Computed values

When an isolated slab with 6 metal-atom layers built from bulk ferroelectric Pca21 HfO2 in the (001) orientation (c as the polar axis, O exchanged for F on the negative surface and F⁻ adsorbed on the positive surface, 1 of each per 1×2 cell of area 52 Å²) is calculated with r²SCAN+rVV10 (remark: not checked against measurements; includes the effect of the field from its faces' net charge), the excess stress per face along the cell's 5.01 Å edge (positive if tensile) is -1.68 N/m, the excess stress per face perpendicular to the cell's 5.01 Å edge (positive if tensile) is 2.42 N/m and the magnitude of the shear excess stress per face along the cell's 5.01 Å edge is 1.10 N/m.